First-principles data

Crystal & System & Theory & Remark & Result \\
\hline
bare Cu(100) & ordered monolayer of the amine C4H11N (R-NH2 → RNH2*, R = butyl) & BEEF-vdW on rev-vdW-DF2 geometries & not checked against measurements; a small difference, which magnifies errors; at one density or more, not every molecule is bonded to the surface & ΔE_rxn per additional molecule for a coverage change from 3.94 to 4.51 nm⁻² (exothermic if negative) -1.6 eV; ΔE_rxn per additional molecule for a coverage change from 4.51 to 5.26 nm⁻² (exothermic if negative) 0.9 eV \\
amorphous HfO₂ surface with an OH density of 6.7 nm⁻² & inhibitor layer of 3-hexyne (bound by hexyne + H* → C6H11*), surface cell area 1.19 nm² & r2SCAN+rVV10 & this method missed its lab check on layers' densities and losses; one patch of a glass that a learned potential made; this layer may not form & mean reaction energy of the molecules added between 0 and 0.8 per nm² -1.91 eV; mean reaction energy of the molecules added between 0.8 and 1.7 per nm² -1.84 eV; mean reaction energy of the molecules added between 1.7 and 2.5 per nm² -1.69 eV; mean reaction energy of the molecules added between 2.5 and 3.3 per nm² -1.25 eV \\
bare W(110) & inhibitor layer of butanal (bound by butanal → C4H7O* + ½ H2), 1.48 nm² cell & optB88-vdW//r2SCAN+rVV10 & r2SCAN+rVV10 missed its lab check on layers' densities and losses & mean reaction energy of the molecules added between 4 and 4.7 per nm² -0.21 eV \\